First-principles data

formula & space group & case & functional & electron affinity [eV] \\
\hline
Pb3SnTe4 & Pm-3m & (210) surface, ending in PbSnTe2 over Pb2Te2, from the bulk band edges & r2SCAN+rVV10 & 3.82 \\
rhombohedral BaCN₂(101̄0) surface & - & terminated by N over Ba, from the bulk band edges & r2SCAN meta-GGA & 1.68 \\
Ga₂SnTe(001) surface & I4̄2d & terminated by half a layer of Ga over SnTe, from the bulk band edges & HSE06 hybrid DFT & 3.82 \\
C₁₀H₄O₄Pb(001) surface & P1̄ & terminated by Pb (out of PbO) over O (out of HO), H (out of HO), O (out of PbO) and C, from the bulk band edges & r2SCAN+rVV10 & 2.56 \\
MgO₂Zn(110) surface & Pmc2₁ & terminated by MgO2Zn over MgO2Zn, from the bulk band edges & r2SCAN meta-GGA & 3.34 \\
double perovskite La₂NiO₆Ru(001) surface & - & terminated by La₂O₂ over 2 O, from the bulk band edges & HSE06 hybrid DFT & 1.60 \\
ZrS & I41md & (103) surface, ending in S over ZrS, from the bulk band edges & r2SCAN meta-GGA & 3.65 \\
Ba₃CaO₆Ru(101̄1) surface & R3̄c & terminated by O over BaCa, from the bulk band edges & HSE06 hybrid DFT & 0.93 \\
CuMg(SeO4)2 & P21/c & (10-2) surface, ending in O over half a plane of Cu and O, from the bulk band edges & r2SCAN meta-GGA & 6.31 \\
β-BaF₆Zr(201) surface & - & terminated by 4 F over 2 F, from the bulk band edges & HSE06 hybrid DFT & 1.39 \\
MnO₆V₂(010) surface & C2/c & terminated by 2 O over MnV₂, from the bulk band edges & HSE06 hybrid DFT & 5.27 \\
Ge₂MgO₅(110) surface & P1̄ & terminated by O over O, O and O, from the bulk band edges & r2SCAN meta-GGA & 4.48 \\